Calculated properties

Task: estimate the rev-vdW-DF2 result for the reaction Ti(CH3)Cl2* → Ti(CH3)Cl* + Cl* on Si/Ti-terminated C54-TiSi2(131) (axes a < b < c) (remark: this method missed its lab check).
Answer: transition-state energy relative to the adsorbed reactant 0.77 eV

Q: What does DD-PBE0 on HSE06 geometries give for P on In's site next to P on In's site in zinc-blende InP (F-43m) (charge +1, spin 1/2, about C1 symmetry, nucleus: P with 3 P at 2.24 to 2.27 Å, part of the defect, 5.02 Å from the atom with the most spin) (remark: this charge is never the stable one)?
A: The net spin within the atom's Voronoi cell is 0.004 electrons.

Q: What does RPBE give for an isolated Co adatom on Cu(100) whose top layer contains Cr at a fraction of 1/4 (remark: not checked against measurements; the search for paths was incomplete; the added element's arrangement is assumed)?
A: The activation energy for adatom hopping along the easiest direction is 0.597 eV and the activation barrier for atomic exchange between the adatom and the surface layer is 0.706 eV.

Task: estimate the HSE06 result for self-trapped holes (a peroxide at charge +2) in amorphous In-Ga oxide (In:Ga = 1:5) (on atoms within a few Å of an O site at the top of the valence band, originally bonded to Ga at 1.85 Å, Ga at 1.90 Å, In at 2.23 Å) (remark: a learned potential made the glass; not checked against measurements, and a related check on crystals missed; a single hole may be bound too weakly; one site in one model).
Answer: (+2/+1) thermodynamic transition level below the conduction band edge 1.96 eV, (+1/0) thermodynamic transition level below the conduction band edge 2.56 eV, (+2/+1) thermodynamic transition level above the valence band edge 1.31 eV and (+1/0) thermodynamic transition level above the valence band edge 0.70 eV

Task: estimate the harmonic transition-state theory on rev-vdW-DF2 result for the reaction H2* → 2 H* on Al-terminated Al3Ta(110) precovered with 6.5 I per nm² (1.4 nm² cell) (remark: this method missed its lab check on clean surfaces' barriers; the surface itself rearranges; the layer rearranges into a lower form than its reference; the layer has a lower arrangement that the search missed; the layer rearranges into a higher form than its reference, and a lower one may exist; the saddle is mainly another motion than the bond's breaking).
Answer: log10(k_rev/s⁻¹) at 300 °C, per site at unit coverages 3.7

Task: estimate the r²SCAN result for an O vacancy holding one H (charge 0; as H on metal; the missing O was bonded to 3 Ga; nearest metals Ga at 1.6 Å, Ga at 1.8 Å, Ga at 2.3 Å, Ga at 3.3 Å and Ga at 3.7 Å) in am-Ga2O3 (remark: not checked against measurements; a learned potential made the glass; this form is never the stable one in HSE06).
Answer: square root of the second central moment of the full EPR spectrum due to In, Ga and H hyperfine interactions 117.2 mT, standard deviation of the full EPR spectrum due to In, Ga and H hyperfine splittings excluding the largest-contributing nucleus 8.5 mT and participation ratio P of the spin distribution (~180-atom cell, whole cell = 1) 0.027

Q: What does r²SCAN ΔSCF on r²SCAN+rVV10 geometries give for a surface O atom (bonded to Ru, and to Si of the adsorbate; 0.7 Å above the adsorbate-free surface's top heavy atom) beside intact adsorbed SiH2(NMe2)2 on Ru(0001), with a quarter layer of O in hcp hollows (2×2) (coverage 0.99 per nm²) (remark: its lab check passed, but had no case like this; at best metastable, as a reacted form is lower; a bond of the surface opens)?
A: The O 1s binding energy (referenced to the Fermi level, calibrated to one measured line) is 529.24 eV.

Task: estimate the r²SCAN+rVV10 result for a free-standing (100) slab of tetragonal (P42/nmc) Hf0.5Zr0.5O2 with 8 cation layers (indices on the 3.6×3.6×5.2 Å cell, Hf/Zr in alternate planes, per face and 37 Å² cell 1 × (3 O swapped for 2 N)) (remark: not checked against measurements; it may have no barrier to the lower form; only metastable).
Answer: mean cation–anion bond length in cation layer 7 (numbered from the higher-vacuum-level side) 2.171 Å and mean cation–anion bond length in cation layer 8 (numbered from the higher-vacuum-level side) 2.069 Å

Task: estimate the harmonic transition-state theory on r²SCAN+rVV10//rev-vdW-DF2 result for surface reaction between adsorbed Rh(acac)3 and O yielding Rh(acac)2* and CH3C(O)2CHC(CH3)O* at Rh(211) (acac: acetylacetonate) (remark: the same calculation in rev-vdW-DF2 missed its lab check on barriers; only an estimate, as no saddle converged; the slab's lower magnetic state isn't used).
Answer: log10 of the forward rate constant in s⁻¹ at 200 °C, per site at unit coverages -8.9, log10 of the forward rate constant in s⁻¹ at 300 °C, per site at unit coverages -5.0, log10 of the forward rate constant in s⁻¹ at 400 °C, per site at unit coverages -2.3 and log10(k_rev/s⁻¹) at 300 °C, per site at unit coverages -22.6

Q: What does r²SCAN give for an O atom (bonded to 1 In and 2 Ga at 1.90 to 2.13 Å) in amorphous In-Ga oxide (In:Ga = 1:1) (defect-free, quenched sample 5) (remark: such values missed their lab check; a learned potential made the glass)?
A: The C_Q (e²qQ/h) of ¹⁷O is 3.89 MHz and the EFG asymmetry parameter η is 0.35.

Q: What does r²SCAN give for Ga_{Al}-Zr_{Al} in wurtzite aluminum nitride (in the q = +1 charge state)?
A: The Bader charge of one N atom 4.3 Å from the defect center is -2.41 e and the avg. Bader charge (4 Al sites, 4.5 Å from defect center) is 2.42 e.

Q: What does binary-encounter-Bethe (BEB) theory on Hartree-Fock orbitals with an ωB97M-V threshold give for gaseous InMe3(C2H4) (name: (ethylene)trimethylindium) (remark: this method missed its lab check)?
A: The maximum total ionisation cross section by electron impact is 18.8 Å².

Task: estimate the HISS result for an As dangling bond (backed by two Ga) near the interface of Al2O3 on As-terminated GaAs(001) (0.7 Å into the GaAs from interface 1, the upper As-terminated (001) face of GaAs against Al2O3, total charge 0, reaction: among the atoms of As• + NH3, a step that breaks As-As, Al-N and N-H and forms As-N, As-H and Al-N) (remark: one path at one site in one model; a more direct path may be much lower; the dangling bond's spin starts on another atom; more than one step, with one saddle converged; not checked against measurements).
Answer: forward reaction barrier 2.92 eV and reverse activation energy 2.09 eV

Task: estimate the r²SCAN result for C substituting for Si at the coincidence interface of tetragonal MoSi2(110) with O-terminated α-quartz SiO2(0001) (substituting for Si 1.3 Å from the interface plane, one solute atom per 1.59 nm², matched at 9:7 surface cells, rotated by 19°, SiO2 strained by 4.4% and 4%) (remark: not checked against measurements; an idealized interface, with no sites tried inside the SiO2; the partner has distorted).
Answer: E_seg relative to a substitutional site in bulk MoSi2 (negative if bound) -2.23 eV

Task: estimate the r²SCAN result for an In atom (bonded to 4 O; to 5 O without the defect; 2.13 Å from the defect) at an O vacancy (charge 0; the missing O was bonded to 2 In and 1 Zn; nearest metals In at 1.6 Å, Zn at 1.6 Å, In at 2.1 Å, Zn at 2.9 Å and Zn at 3.2 Å) in amorphous InZnO_x (In/Zn = 1/2) (remark: not checked against measurements; a learned potential made the glass; with the core hole its sign may differ).
Answer: ΔE_B(In 1s, initial state) with respect to the pristine-film In average 0.16 eV and initial-state indium 1s core-electron binding energy minus that of the same atom without the defect 0.54 eV

Q: What does r²SCAN+rVV10 give for the etch step (*Ge)2(*GeH)GeCl + HCl(g) → (*Ge)(*GeH)GeCl2 + *GeH (HCl breaking the Ge-Ge back bond) on (100) germanium with a 2×1 dimer reconstruction and every dimer atom singly H-terminated (1.28 nm² supercell) (remark: its k-points omit Γ, so the gap may be too wide)?
A: The energy of the highest occupied state of the initial slab, referenced to vacuum is -5.22 eV and the pre-reaction lowest unoccupied energy level of the slab with respect to vacuum is -3.83 eV.

Task: estimate the r²SCAN result for an In atom (bonded to 5 O at 2.05 to 2.50 Å) in amorphous In-Ga-Zn oxide (In:Ga:Zn = 4:1:1) (defect-free, quenched sample 6) (remark: such values missed their lab check, which had only other elements; a learned potential made the glass).
Answer: C_Q (e²qQ/h) of ¹¹⁵In -305 MHz and EFG asymmetry parameter η 0.70

Q: What does r²SCAN give for an O atom (bonded to 1 In and 3 Zn; 3.93 Å from the defect) at an O vacancy (charge +2; the missing O was bonded to 4 Zn; nearest metals Zn at 1.9 Å, Zn at 2.1 Å, Zn at 2.4 Å, Zn at 2.9 Å and Zn at 2.9 Å) in amorphous InZnO_x (In/Zn = 1/3) (remark: not checked against measurements; a learned potential made the glass; without the cell's charged background, about 0.2 eV higher per unit of positive charge; with the core hole its sign may differ)?
A: The ΔE_B(O 1s, initial state) with respect to the pristine-film O average is -0.08 eV and the initial-state oxygen 1s core-electron binding energy minus that of the same atom without the defect is 0.18 eV.

Q: What does RPBE//rev-vdW-DF2 give for the reaction AlH(CH3)2* → Al(CH3)2* + H* on Al/Ir-terminated IrAl(110) precovered with 7.8 Cl per nm² (1.02 nm² cell) (remark: this method puts whole depositions too far uphill; an adsorbed state may be short-lived; it may split as it lands)?
A: The energy of reaction with all species adsorbed separately is -0.86 eV.

Task: estimate the r²SCAN+rVV10 result for monolayer WS2 on a polar monolayer of α-In2Se3 (√7×√7 on 2×2 cells, rotated by 19°, the polar layer strained to fit) (remark: not checked against measurements).
Answer: biaxial strain of the α-In2Se3 layer 4.23 %, magnitude of the electrostatic potential step across a lone α-In2Se3 layer on this lattice 1.272 V and WS2 layer strain (biaxial) 0.00 %

Task: estimate the HSE06 result for the point defect Hf_{i} in C-type yttrium oxide (ground-state configuration along the migration path) (remark: not checked against measurements).
Answer: trace of the relaxation volume tensor for q = +2, E_F at the VBM 14.1 Å³ and relaxation volume in charge state +2 with the Fermi level at the conduction band minimum 23.4 Å³

Task: estimate the DD-r²SCAN result for the point defect Re_{Al} in corundum (alumina) (total magnetic moment 1 μB for q = -1 and 0 μB for q = -2) (remark: such values missed their lab check).
Answer: photon energy of vertical emission on electron capture at charge -1, if radiative 0.61 eV, optical ionization energy (vertical) for electron detrapping from charge -2 3.07 eV, classical (Franck-Condon) emission energy for radiative hole capture at charge -2 7.07 eV and vertical valence-band-to-defect transition energy, initial charge -1 9.54 eV

Task: estimate the r²SCAN result for Ta_{W}-Vac_{Se} in 2H-tungsten diselenide (2H, expt. lattice, -1 charge state).
Answer: avg. Bader charge (2 Se sites, 4.1 Å from defect center) -0.57 e and avg. Bader charge (2 W sites, 4.3 Å from defect center) 1.05 e

Q: What does r²SCAN ΔSCF on r²SCAN+rVV10 geometries give for a surface Co atom (bonded to 9 Co, and to Co of the adsorbate; level with the adsorbate-free surface's top heavy atom; one of 3 alike) beside the adsorbed product of the step Co(C5H5)(CO)* → Co(C5H5)* + CO* (earlier: CoCp(CO)2 dissociates at its bond to CO) on adsorbate-free Co(0001) (surface coverage 1.19 nm⁻²) (remark: its lab check passed, but had no case like this; the product may have lower forms; about the mean of a spin-split line)?
A: The ΔE_B(Co 2p3/2) relative to the substrate line is 0.16 eV, the initial-state contribution to the substrate-referenced cobalt 2p3/2 binding-energy shift is 0.09 eV and the relaxation contribution to the Co 2p3/2 chemical shift with respect to the substrate peak is 0.07 eV.